Within DFT (PBEsol), Ti$_2$NbZn (space group P4/mmm, no. 123) is found to have an electronic DOS in a window of about ±0.4 eV centered on the Fermi energy of 1.023 states/eV per atom.
Within HSE12, Sc$_3$Fe$_8$Ga (space group R3m, no. 160) is found to have an electronic DOS in a window of about ±0.4 eV centered on the Fermi energy of 0.357 states/eV per atom, a spin polarization P close to the Fermi level of -36.28 % and a maximum atom-resolved spin moment of 3.157 μ_B.
TaMnCo$_2$ (space group Fm$\bar{3}$m, no. 225) was studied in hybrid DFT (HSE06), where its electronic DOS in a window of about ±0.4 eV centered on the Fermi energy equals 0.361 states/eV per atom, its spin polarization P close to the Fermi level equals 66.64 % and its maximum atom-resolved spin moment equals 3.903 μ_B.
The point defect $\mathrm{Cu_{Fe}}$ (next to 3 Fe and 5 Si) in Fe$_2$Si (space group P$\bar{3}$m1, no. 164) (1/24 substitution) was studied in HISS, where its electronic DOS in a window of about ±0.4 eV centered on the Fermi energy equals 0.257 states/eV per atom, its spin polarization P close to the Fermi level equals -25.95 %, its total spin magnetic moment of the cell equals 54.65 μ_B and its maximum atom-resolved spin moment equals 3.070 μ_B.